{"formula": "low-density a-InGaZnO₄ (ρ = 5.53 g/cm³)", "case": "O atom (neighbours Ga at 1.94 Å (which has 5 O), In at 2.08 Å (4 O), In at 2.19 Å (6 O); 3.5 Å from the defect) at an O vacancy (charge 0; the missing O was bonded to 2 In and 2 Ga; nearest metals Ga at 1.7 Å, In at 1.8 Å, In at 2.4 Å, Ga at 2.5 Å and In at 3.3 Å)", "xc": "r2SCAN with half a core hole", "remark": "such values missed their lab check; a learned potential made the glass", "shift of the onset of the O K-edge absorption (relative to the same atom without the defect) [eV]": -0.44, "shift of the centroid of the O K-edge absorption (relative to the same atom without the defect) [eV]": 0.17}
{"formula": "amorphous indium zinc oxide with an atomic In:Zn ratio of 1:2", "case": "O atom (neighbours Zn at 1.97 Å (which has 4 O), Zn at 2.01 Å (4 O), In at 2.15 Å (6 O), Zn at 2.20 Å (4 O); 3.18 Å from the defect) at an O vacancy (charge 0; the missing O was bonded to 2 In and 2 Zn; nearest metals In at 1.7 Å, Zn at 2.1 Å, Zn at 2.4 Å, In at 2.6 Å and Zn at 3.2 Å)", "xc": "r2SCAN with half a core hole", "remark": "such values missed their lab check; a learned potential made the glass; it may ionize in a larger cell", "shift of the onset of the O K-edge absorption (relative to the same atom without the defect) [eV]": -0.05, "shift of the centroid of the O K-edge absorption (relative to the same atom without the defect) [eV]": -0.07}